LaAg(SeO4)2 (space group No. 2), (001) surface, O termination above O and O, from the bulk band edges by DFT-r2SCAN → valence band maximum below the vacuum level 7.27 eV